Computed values

When cubic LiAg<sub>3</sub> (space group Pm-3m) is calculated with rVV10, the theoretical band gap is 0.00 eV.
When rhombohedral PbP<sub>2</sub>Te<sub>4</sub> (space group R-3m) is calculated with sX-LDA, the theoretical band gap is 0.60 eV.